DFT results

At the r2SCAN+rVV10 level, the etch step (*O)3GeF + HCl(g) → (*O)2GeClF + *OH (HCl breaking the Ge-O back bond; Ge in place of the reacting Si atom) on α-cristobalite SiO2(101) with 4.9 single silanols per nm² (1.63 nm² cell) (remark: charges from the smooth valence density) shows a Bader charge of the reacting O atom at the transition state of -1.43 e, a Bader charge of the reacting Ge atom at the transition state of 2.55 e, a Bader charge of the reacting Cl atom at the transition state of -0.62 e and a Bader charge of the reacting H atom at the transition state of 0.61 e.
According to r2SCAN-D4/SMD//B3LYP-D4 with no outer waters, aqueous complex formation ([Co(H2O)6]^2+ + CH3S^- = [Co(CH3S)(H2O)5]^+ + H2O) (ligand, in any protonation state: methanethiolate) (remark: the same calculation in ωB97M-V/SMD missed its lab check; the method's mean absolute error on like measurements is 8.8 log units) has a log10 of the binding constant at 25 °C of 16.7.
According to DFT (PBEsol), Sc-doped Pbcn Hf0.5Zr0.5O2 (6.25 cat.% Sc) with compensating O vacancies on 1.56% of O sites (zero stress, one Hf15Zr15Sc2O63 special quasirandom structure (SQS)) (remark: not checked against measurements) has an energy relative to the polar Pca21 phase of 100.3 meV per formula unit.
According to ωB97M-V/C-PCM//B3LYP-D4, the GeH(SiH3)F-H + HO2⁻ reaction (Ge-H oxidation in water, cluster model of SiGe) (microsolvated by 3 additional H2O, c(etchant) = 1 mol/L, oxidation in multiple steps) (remark: this method missed its lab check; the change with temperature is unreliable; probably too high, as this functional overestimates saddles with a long O-O bond; ωB97M-V's barriers for Ge and SiGe are far above those from measured etch rates) has a log10 of the Eyring rate per bond in s⁻¹ (80 °C, 1 mol/L of etchant) of -5.4.
At the DFT (PBEsol) level, the band of the bend of SiH bonded to Ge and two Si (mixed with the bend of SiH bonded to two Ge and Si; 2 modes per cell) on Si0.5Ge0.5(100)-(2×1):H (one H bonded to each dimer atom) (cell area 1.2 nm²) (remark: not checked against measurements; one random arrangement of the alloy; rough, from few k-points) shows an infrared intensity (per cell, summed over both in-plane directions) of 290 km/mol.
According to r2SCAN meta-GGA, C(O)-Cu(i) in monoclinic HfO2 (P21/c) (most stable configuration of each charge state) (remark: not checked against measurements) has a relaxation volume (charge 0) of 11.5 Å³.
According to r2SCAN+rVV10, a single Mn atom on free-standing graphene with a V_C monovacancy, 6% biaxial tensile strain (saddle-point geometry for through-sheet diffusion) has a distance from the sheet's mid-plane of 0.00 Å, a Bader charge of Mn of 1.14 e, a Hirshfeld moment of Mn of 2.90 μB, a net spin moment of 3 μB, a shortest Mn-C distance of 1.81 Å and a deformation energy of the sheet of 0.21 eV.
At the PBEsol ΔSCF on r2SCAN+rVV10 geometries level, a surface Ir atom (bonded to 9 Ir, and to O of the adsorbate; 0.1 Å above the adsorbate-free surface's top heavy atom) beside the adsorbed product of the step MoO2Cl* → MoO2* + Cl* (earlier: MoO2Cl2 dissociates at its bond to Cl) on bare Ir(111) surface (adsorbed at an areal density of 0.98/nm²) (remark: its lab check passed, but had no case like this; the product may have lower forms) shows a core-level Ir 4f7/2 binding energy (from the Fermi level, calibrated to one measured line) of 60.72 eV and a core-level Ir 4f7/2 binding-energy shift (relative to the substrate's own line) of -0.09 eV.
According to r2SCAN+rVV10, an M-phase (P21/c) ZrO2 (100) film with 6 layers of metal ions and vacuum on both sides (biaxially strained by +3%, no adsorbates) (remark: not checked against measurements) has a mean bond length in cation layer 1 (counted from the surface, mean of both faces) of 2.086 Å, a mean bond length in cation layer 2 (counted from the surface, mean of both faces) of 2.154 Å and a mean bond length in cation layer 3 (counted from the surface, mean of both faces) of 2.159 Å.
According to r2SCAN meta-GGA, an O atom (neighbours Zn at 2.00 Å (which has 4 O), Zn at 2.07 Å (4 O), In at 2.13 Å (3 O), In at 2.22 Å (5 O); 5.96 Å from the defect) at an O vacancy holding one H (charge 0; as H on metal; the missing O was bonded to 4 Zn; nearest metals Zn at 1.7 Å, Zn at 1.8 Å, Zn at 2.3 Å, Zn at 3.2 Å and Zn at 3.4 Å) in amorphous indium-zinc oxide (1:2 In:Zn) (remark: not checked against measurements; a learned potential made the glass; this form is never the stable one in HSE06) has an isotropic ¹⁷O hyperfine coupling of -47.3 MHz, a principal ¹⁷O hyperfine value (smallest in size) of -35.1 MHz, a principal ¹⁷O hyperfine value (middle in size) of -35.6 MHz and a principal ¹⁷O hyperfine value (largest in size) of -71.1 MHz.
At the transition-state theory on ωB97M-V//r2SCAN+rVV10 level, the reaction O-H* + Hf(OtBu)4 → O-Hf(OtBu)3* + tBuOH (Hf(OtBu)4 = tetrakis(tert-butoxo)hafnium) on a-Ta2O5 slab with 4.7 surface OH per nm² (supercell area 1.27 nm², p_gas = 10 Pa) (remark: not checked against measurements; one patch of a glass that a learned potential made; the slab has a lower form) shows a Arrhenius activation energy of desorption of the gaseous product (250 °C) of 1.00 eV and a log10 of the rate constant of desorption of the gaseous product in s⁻¹ (250 °C) of 9.5.
At the RPBE-D3//r2SCAN+rVV10 level, SiHMe3 adsorbed on Si(100)-(2×1), with one Cl on each dimer atom (adsorbed without dissociation, 0.85/nm²) (remark: not checked against measurements) shows an adsorption energy (negative if bound) of -0.28 eV.
At the DD-r2SCAN + one-dimensional multiphonon theory with HSE06 coupling level, the Cd(Si) defect in beta-Si3N4 (P63/m) (spin state with total moment 1 μB for defect charge +1 and 2 μB for defect charge 0) (remark: the spin is unsure; a lower electronic state was found; one vibration describes it poorly; from an extrapolated curve; such values missed their lab check badly, and real capture can be far faster) shows a direct multiphonon capture cross-section at 300 K (hole capture at charge 0) of 3.8e-21 cm².
At the B2GP-PLYP-D3(BJ)//ωB97X-D3(BJ) level, the gas-phase dissociative electron attachment e⁻ + GeCl2(thf) → GeCl2⁻ + THF (thf: tetrahydrofuran) (remark: not checked against measurements) shows a thermochemical threshold energy at 0 K of -0.56 eV.
According to DD-RSH-CAM, the Ta(i) defect in cubic Y2O3 (Ia-3) (remark: a lower state may be missing; spin-orbit coupling matters here, and is left out; less sure for a partly filled d or f shell; the host's gap may be too wide; this method missed its lab check) has a transition level above valence band (0/-1) of 6.23 eV and a transition level below conduction band (0/-1) of 0.85 eV.
At the HSE06 hybrid DFT level, a vacancy of Hf in HfSiO4 (I41/amd) (charge -1, spin 1/2, about C1 symmetry, nucleus: Si with 4 O at 1.61 to 1.69 Å, 1.69 Å from the atom with the most spin) (remark: this charge is never the stable one; the isotropic part lacks core polarization) shows an isotropic ²⁹Si hyperfine coupling a of 32.9 MHz and an axial ²⁹Si hyperfine coupling b (A∥ = a + 2b) of -1.03 MHz.